Simulation summary

At the GFN1-xTB (tight binding) level, Ga3PAs2 in Cc, No. 9 shows a volume of 23.5 Å^3/atom. According to HSE06@PBE, WMo3Se8 in Pmm2 (-3.6% biaxial strain in the (010) plane) has a computed Eg^dir of 1.343 eV. According to PBEsol, CdZnS2 in P3m1 (remark: without LO-TO splitting) has a top zone-centre optical mode of 325 cm^-1. According to MACE-MPA-0 (machine-learned potential), Mn3Ag2Cu5 in P4/mmm, No. 123 (biaxial ε∥ = +0.8%, (001) plane) has an E(ε) − E(0) of 0.059 meV atom⁻¹ and an average in-plane stress (σxx + σyy)/2 (tensile > 0) of 0.065 GPa. According to PBEsol, hexagonal NaW3O9 in P6/mmm, No. 191 has a N(E) within ~0.4 eV of EF of 0.141 states/eV per atom. According to r2SCAN+rVV10, CdMnSe2 in I41/amd, No. 141 has a net magnetic moment μ of 0.00 μ_B/atom. At the PBEsol level, orthorhombic magnesium germanium nitride ((001) plane strained biaxially by +1.5%, remaining dimensions unchanged) shows a nearest-neighbor distance averaged over all atoms of 1.931 angstrom, a minimum distance from N to its nearest neighbors of 1.865 angstrom and a maximum first-shell N–neighbour separation r_max of 2.133 angstrom. At the PET-MAD-S 1.6 (machine-learned potential) level, half-Heusler TiPtGe in F-43m, No. 216 shows an enthalpy of formation of -0.97 eV atom⁻¹.